Computed values

La<sub>6</sub>BiAs<sub>3</sub>Te<sub>2</sub> (P-1, no. 2), neutral tellurium-on-arsenic antisite (site 2 of 2), 36-site supercell, all Δμ = 0 relative to the elemental phases | DFT-r2SCAN | defect formation energy: 0.16 eV
CaScSe<sub>2</sub> (P4/nmm, no. 129), neutral missing selenium atom (next to 5 Ca and 1 Sc), 32-site supercell, all Δμ = 0 relative to the elemental phases | r2SCAN+SOC (remark: doubtful: it includes the strain energy of another functional's geometry) | defect formation energy: 4.72 eV
SrCa<sub>3</sub>Rh (P-1, no. 2), neutral missing rhodium atom, 30-site supercell, all Δμ = 0 relative to the elemental phases | DFT-PBEsol | defect formation energy: 1.23 eV
Ru<sub>2</sub>Pt<sub>5</sub>AgAl<sub>7</sub> (Cm, no. 8), neutral missing ruthenium atom (site 1 of 2), 45-site supercell, all Δμ = 0 relative to the elemental phases | r2SCAN+SOC (remark: doubtful: it includes the strain energy of another functional's geometry) | defect formation energy: 1.19 eV
NbMo<sub>7</sub> (R-3m, no. 166), neutral missing molybdenum atom (site 3 of 3), 32-atom host supercell, Mo-rich regime | DFT-PBEsol | defect formation energy: 3.62 eV
VPd<sub>2</sub>Au<sub>2</sub> (I4/mmm, no. 139), neutral missing palladium atom, 25-site supercell, all Δμ = 0 relative to the elemental phases | DFT-PBEsol | defect formation energy: 2.15 eV
InAlO2 (R-3m), neutral In vacancy, 28-atom cell, from the pure elements | DFT-PBEsol | defect formation energy: 2.62 eV
TaMoCuAl<sub>8</sub> (Cm, no. 8), neutral molybdenum-on-aluminum antisite (next to 7 Al, 3 Cu and 2 Mo), 33-site supercell, all Δμ = 0 relative to the elemental phases | PET-OMat-S (machine-learned potential) | defect formation energy: 0.72 eV
ordered In<sub>0.5</sub>Ga<sub>0.5</sub>Sb (C222, no. 21), neutral missing gallium atom (site 1 of 2), 36-site supercell, all Δμ = 0 relative to the elemental phases | WC (remark: doubtful: it includes the strain energy of another functional's geometry) | defect formation energy: 0.77 eV
ordered PbSe<sub>0.375</sub>Te<sub>0.625</sub> (P-4m2, no. 115), neutral missing selenium atom (site 1 of 2), 32-site supercell, all Δμ = 0 relative to the elemental phases | PET-OMat-S (machine-learned potential) | defect formation energy: 2.25 eV
Mg<sub>3</sub>HfZr<sub>12</sub> (P4/mmm, no. 123), neutral hafnium self-interstitial, 32-site supercell, all Δμ = 0 relative to the elemental phases | r2SCAN-L (remark: doubtful: it includes the strain energy of another functional's geometry) | defect formation energy: 4.35 eV
NbVAl2 (P4/mmm), neutral Al vacancy, 32-atom cell, from the pure elements | DFT-HSE06 (remark: doubtful: it includes the strain energy of another functional's geometry) | defect formation energy: 3.05 eV
Ba2Al7Ge (P-4m2), neutral C interstitial, 40-atom cell, from the pure elements | DFT-PBEsol | defect formation energy: 1.19 eV
Sr<sub>4</sub>Hf<sub>3</sub>TiO<sub>12</sub> (P-1, no. 2), neutral missing oxygen atom (site 1 of 6), 40-site supercell, all Δμ = 0 relative to the elemental phases | vdW-DF2 (remark: doubtful: it includes the strain energy of another functional's geometry) | defect formation energy: 7.11 eV
Ba<sub>4</sub>NiO<sub>6</sub> (R-3c, no. 167), neutral interstitial lithium, 44-site supercell, all Δμ = 0 relative to the elemental phases | DFT-HSE06 (remark: doubtful: it includes the strain energy of another functional's geometry) | defect formation energy: -1.23 eV
In<sub>2</sub>Al (Fddd, no. 70), neutral aluminum-on-indium antisite (13-fold site), 36-atom host supercell, In-rich regime | PET-OMAD-S (machine-learned potential) | defect formation energy: 0.08 eV